DFT results

When antiperovskite InCo3N is calculated with r²SCAN, the density is 9.064 g/cm³, the mean distance to the nearest neighbour is 2.071 Å and the mean distance from In to its 12 nearest neighbours is 2.705 Å.